Computed values

[MACE-MPA-0 (machine-learned potential)] Au3In2Ga4 (P-3m1): C44 = 11.26 GPa